First-principles data

B2GP-PLYP-D3(BJ)//ωB97X-D3(BJ) gives the gas-phase ion-pair formation e⁻ + SiF2(NEt2) → SiF(NEt2)⁺ + F⁻ + e⁻ (remark: not checked against measurements) a thermochemical reaction threshold ΔE(0 K) of 9.70 eV.

a collision-limit estimate on CCSD(T)//PBE0-D3(BJ) predicts that the gas-phase reaction SnMe3 → SnMe2 + Me (remark: not checked against measurements) has a common logarithm of an upper bound on the high-pressure-limit rate constant in s⁻¹ at 200 °C of 0.1, a common logarithm of an upper bound on the high-pressure-limit rate constant in s⁻¹ at 300 °C of 3.2 and a common logarithm of an upper bound on the high-pressure-limit rate constant in s⁻¹ at 400 °C of 5.4.

r2SCAN+rVV10 predicts that yttrium–titanium co-doped tetragonal Hf0.5Zr0.5O2 (P42/nmc), on 6.25% and 3.12% of cation sites respectively, with 1.56% of O sites vacant as compensation (zero pressure, one Zr15Hf14Y2TiO63 SQS) has an effective number of nearest neighbors of Ti of 4.2, an average bond length of Ti of 1.883 Å, an effective number of nearest neighbors of O of 3.3 and an average bond length of O of 2.145 Å.

rev-vdW-DF2 predicts that the transition state for diffusion of H into the ferromagnetic Co(0001) surface (H coverage 2.1 atoms/nm², between the most stable surface site and the most stable subsurface site up to 2.15 Å deep) has a perpendicular height of hydrogen measured from the outermost atoms of the clean surface of -0.23 Å, a closest hydrogen–cobalt contact distance of 1.58 Å, a partial charge on H from Bader analysis of -0.27 e and a change in the slab's magnetic moment of -0.6 μB.

r2SCAN+rVV10 predicts that the reaction ZnEt2 → ZnEt* + Et* (ZnEt2 = diethylzinc) on clean TiN (100) facet (1.16 nm² supercell) has a Bader net atomic charge of the reacting Ti at the saddle point of 1.82 e, a Bader net atomic charge of the reacting N at the saddle point of -1.83 e, a Bader net atomic charge of the reacting Zn at the saddle point of 0.62 e and a Bader net atomic charge of the reacting C at the saddle point of -0.37 e.

r²SCAN predicts that calcium-doped HfO2, antipolar orthorhombic phase (Pbca), 3.12% of cation sites doped, 1.56% of oxygen sites vacant as compensation (+2% biaxial strain relative to the polar phase's (001) plane, lowest-energy orientation for this phase, one Hf31CaO63 SQS cell) (remark: not checked against measurements) has a shortest lattice parameter of the pseudocubic cell of 4.945 Å, an intermediate pseudo-cubic cell parameter of 5.134 Å and a length of the longest pseudocubic cell edge of 5.356 Å.

r2SCAN with half a core hole predicts that a hydroxyl's O at interstitial H (charge +1) in In-Ga-Zn oxide (amorphous, 4:2:3 metal atomic ratio) (remark: such values missed their lab check; a learned potential made the glass; some sites aren't minima in HSE06; some sites include a lasting rearrangement of the glass) has an average defect-induced shift in the oxygen K-edge absorption onset over 16 sites, each referenced to the same atom without the defect of 1.99 eV, a shift in the O K-edge onset energy relative to the same atom in the defect-free structure, lowest value among 16 sites of 1.03 eV, an O K-edge absorption onset shift relative to the same atom without the defect, maximum over 16 sites of 2.49 eV, a SD (1σ) of the shift in O K-edge XANES onset energy over 16 sites of 0.44 eV, an O K-edge onset shift relative to the same atom without the defect, averaged over the 3 sites bonded to 2 In and 1 Zn of 1.64 eV and an O K-edge onset shift relative to the same atom without the defect, averaged over the 6 sites bonded to 1 In and 2 Zn of 2.26 eV.

harmonic transition-state theory on rev-vdW-DF2 gives the formation of 2 SiH3* from adsorbed Si2H6 on the Si-terminated (011) facet of PtSi (axis lengths c > a > b) (remark: this method missed its lab check on barriers) a log₁₀ of the forward rate constant kf (s⁻¹) at 200 °C of 6.4, a log₁₀ of the forward rate constant kf (s⁻¹) at 300 °C of 7.4, a log₁₀ of the forward rate constant kf (s⁻¹) at 400 °C of 8.1, a base-10 logarithm of the per-site reverse rate constant in s⁻¹ at 300 °C and unit coverages of -5.5 and a log10 of the reactive uptake coefficient per gas-surface collision at T = 300 °C of -4.7.